DFT results

crystal & case & theory & remark & energy of the conduction valley at 0.21 of the way from Γ to Z relative to the band edge (undoped host) [eV] & change on doping in the energy of the conduction valley at 0.21 of the way from Γ to Z relative to the band edge [eV] & energy of the conduction valley at R relative to the band edge (undoped host) [eV] & change on doping in the energy of the conduction valley at R relative to the band edge [eV] \\
\hline
P-4m2 phase of InAlP2 in which zinc substitutes for 12.5% of the aluminum atoms (1.4×10²¹ dopants per cm³) & ordered alloy, periodic array of neutral dopants, at the undoped r2SCAN lattice, no spin-orbit coupling & DFT (r2SCAN) & not checked against measurements & 0.134 & -0.024 & 0.267 & -0.055 \\